DFT results

Compound; System; Functional; Remark; Result
Ga2O3 with an amorphous structure; "O atom (bonded to 3 Ga; 3.13 Å from the defect) at interstitial H (charge -1; as a hydroxyl; nearest metals Ga at 2.3 Å, Ga at 2.5 Å, Ga at 2.6 Å, Ga at 2.9 Å and Ga at 3.2 Å)"; LAK on r2SCAN geometries; "such values missed their lab check; a learned potential made the glass; metals trap two of the electrons, and in HSE06 such forms are almost never as stable as charge +1; includes a lasting rearrangement of the glass"; oxygen-17 quadrupolar coupling C_Q 5.92 MHz
hydrogenated amorphous silicon carbide (SiC:H) with 42% H (modelled as Si40C44H60); reaction Si-CH3 + NH3 → Si-NH2 + CH4 of one molecule with one Si-CH3 bond, at one 1.86 Å bond picked for a low product, with the attacked Si bonded to 4 C, and the leaving C to 3 H and 1 Si at angles of 107°, 113° and 114° to the bond; r2SCAN+rVV10; the glass is a bond-switching model; "zero-point energy correction to the pre-reaction complex energy (relative to the free gas and the empty glass) 0.12 eV; change in zero-point energy from the isolated gas molecule and empty glass to the transition state 0.04 eV; zero-point contribution to the reaction energy (referenced to the isolated molecule and the empty glass, by-product in the gas phase) -0.01 eV"
gaseous P(O)H2; name: dihydridooxophosphorus; ωB97M-V without VV10//ωB97X-D3(BJ); not checked against measurements; α_iso (static, electronic) 4.59 Å^3
alpha-quartz SiO2; S atom occupying an O lattice site, total magnetic moment 0 μB for q = +2 and 1 μB for q = +1; DFT-HSE06; "it has rearranged away from the named sites; the same atoms are lower as another defect"; "configuration coordinate displacement ΔQ for the +2/+1 transition 8.90 amu^½ Å; ΔR_max between charge states +2 and +1 0.75 angstrom"
Al-doped rutile TiO2 with 2 Al replacing Ti and 1 O vacancy per 16 formula units; lowest-energy configuration found, (101) film under -2% biaxial strain, space group P1, ideal rutile axes; DFT-PBEsol; "the same calculation in r2SCAN+rVV10 missed its lab check; the rutile cell can't hold a distortion that may lower it; for one orientation of the dopants; the cell is polar, so this may be a frozen ferroelectric's response; r2SCAN+rVV10 missed a lab check of how strain shifts anatase's soft mode; undoped rutile TiO2 comes out much too soft"; "frequency of the a-polarised soft phonon 42 cm⁻¹; soft phonon frequency for polarization along b 54 cm⁻¹; c-axis soft-mode frequency 42 cm⁻¹; fraction of the a-axis ionic permittivity due to the soft mode 0.20; fraction of the b-axis ionic permittivity due to the soft mode 0.13; soft-mode share of the c-axis lattice permittivity 0.89"
first intermediate in the aqueous cleavage of the Si-O bond of SiF3-OSO2OH (a cluster model of SiO2 in sulfuric acid) by H3PO4; "3 further explicit waters, etchant at 1 mol/L, associative path; at this point: adduct"; ωB97M-V/SMD//B3LYP-D4; -; "Wiberg bond index of the Si–O bond to the leaving group 0.45; intrinsic atomic orbital partial charge on the central silicon atom 2.05 e; intrinsic atomic orbital (IAO) charge of the departing oxygen -0.94 e"
bare Ru(0001) surface; "reaction Hf(NMe2)4 → Hf(NMe2)3* + NMe2* (Hf(NMe2)4 = tetrakis(dimethylamido)hafnium) at a full inhibitor layer of methoxytrimethylsilane (bound by SiMe3(OMe) → SiC4H11O* + ½ H2; 2.5 per nm²), 1.57 nm² periodic slab model"; r2SCAN+rVV10; "not checked against measurements; from a constrained structure, not a true saddle; the inhibitors move aside, over an unknown barrier"; "apparent barrier (transition state vs. separated reactants) 0.49 eV; Ea from the adsorbed state 1.23 eV; ΔETS = ETS(with inhibitor) − ETS(without inhibitor), best site on each surface 3.69 eV"
InGaZnO4 quenched into the amorphous state at 3 K ps⁻¹; "O atom (bonded to 1 In, 1 Ga and 2 Zn; 3.96 Å from the defect) at interstitial H (charge -1; as H on metal; nearest metals Zn at 1.7 Å, In at 2.0 Å, Ga at 2.4 Å, Zn at 3.0 Å and Ga at 3.1 Å)"; LAK on r2SCAN geometries; "such values missed their lab check; a learned potential made the glass; usually not the lowest form at this charge"; oxygen-17 quadrupolar coupling C_Q 3.27 MHz
Cl-covered Ta(110) (4.9 Cl atoms per nm² on the terrace); etch step *TaCl4 + *Cl → TaCl5(g) (the Ta is an adatom, and takes Cl from the terrace), in-plane supercell area: 1.23 nm2; r2SCAN+rVV10; not checked against measurements; energy of reaction with the products at infinite separation 5.33 eV
the reaction CH3C* → CH2C* + H* on Rh(211); -; optB88-vdW//rev-vdW-DF2; not checked against measurements; reaction energy relative to isolated adsorbed species, without coadsorbate interactions 0.05 eV
bare NiAl (110) substrate; Al atom (bonded to 3 C, and to 2 Ni and Al of the surface) of intact adsorbed AlMe3, adsorbed at a surface density of 1.08 × 10¹⁴ per cm²; RPBE ΔSCF on r2SCAN+rVV10 geometries; "its lab check passed, but had no case like this; its calibration, in a metal, may not carry over"; binding energy of the Al 2p3/2 photoemission line (zero at the Fermi level, calibrated using one measured line) 72.41 eV
aqueous-phase ligand exchange [Bi(HO2)2(H2O)4]⁺ + HO2⁻ → [Bi(HO2)2(H2O2)(OH)(H2O)] + 2 H2O; ligand, in any protonation state: peroxide; PBE0-D3(BJ)/SMD//B3LYP-D4 with 12 explicit outer waters; "the same calculation in ωB97M-V/SMD missed its lab check; the method's mean absolute error on like measurements is 2.2 log units"; log stability constant (log₁₀ K) at 25 °C 7.2
a single Co adatom on Cu(110); -; r2SCAN+rVV10; -; "d_min(adatom–Cu) at the lowest-energy adsorption site 2.34 angstrom; Δz from the clean surface's topmost atom, at the most stable binding site 1.11 angstrom; Bader charge at the preferred adsorption site 0.16 e; size of the adatom's Hirshfeld spin moment at its lowest-energy binding site 2.05 μ_B"
β-Si3N4(0001) (OH: 6.0 nm⁻², NH: 6.0 nm⁻²); etch step (*N)2(*NH)Si(OH) + H2O(g) → (*N)(*NH)Si(OH)2 + *NH (H2O breaking the Si-N back bond (to *N)), lateral cell size: 1.50 nm²; r2SCAN+rVV10; "not checked against measurements; the surface is metastable, as it has a lower form"; "energy of adsorption before reaction (negative = favourable) -0.64 eV; reaction energy from separated reactants to product 0.49 eV; product energy relative to the separated reactants at the best site found -0.04 eV"
SiBr4 + Si2H6 → SiH3SiBr3 + SiH3Br (silylation, gas phase); -; ωB97X-D3(BJ); -; "ΔS‡ (298 K, 1 bar, singlet path, vs. separated reactants) -158.9 J/(mol K); ZPE contribution to ΔH‡ relative to the separated reactants on the singlet surface 6.4 kJ/mol"
gas-phase reaction GeH3(tBu) → GeH4 + Me2C=CH2; -; r2SCAN-D4//PBE0-D3(BJ); not checked against measurements; heat of reaction at 298 K (ΔH, negative if exothermic) 88.2 kJ/mol